Computed values

Q: What does HSE06-D3(BJ)//r²SCAN+rVV10 give for the reaction O-H* + TiBr4 → O-TiBr3* + HBr on methylated a-SiO$_2$ representing SiOCH, with surface densities of 2.8 nm⁻² for Si-CH$_3$ and 1.4 nm⁻² for OH (1.45 nm² supercell) (remark: r2SCAN+rVV10 missed its lab check on barriers; one patch of a glass that a learned potential made; the slab may have a lower form)?
A: The barrier height measured from the adsorbed state is 0.56 eV and the transition-state energy relative to the separated reactants is -0.20 eV.